Simulation summary

Crystal  Space group  Case  Functional  Remark  Top optical phonon [cm⁻¹]
Ge3Si2C  I-4m2  -  SevenNet-l3i5 (machine-learned potential)  without LO-TO splitting  525
W2SeTe3  -  sheet, +1.5% uniaxial strain in its plane, at right angles to a shortest lattice vector  PET-OMat-S (machine-learned potential)  without LO-TO splitting  258